Simulation summary

Crystal  Symmetry  Functional  Result
Na₃HF₂  Immm, No. 71  DFT (PBEsol)  bulk modulus 38 GPa
HfTiSnO₆  P312, No. 149  HISS  calculated band gap 4.5 eV